Calculated properties

hexagonal MnB2 (manganese boride) [P6/mmm]
functional: r2SCAN meta-GGA
density of states within about 0.4 eV of the Fermi energy: 0.105 states/eV per atom
largest atomic spin magnetic moment: 2.958 Bohr magnetons
expt.: ordered moment = 2.6 μB (for Mn, 77 K)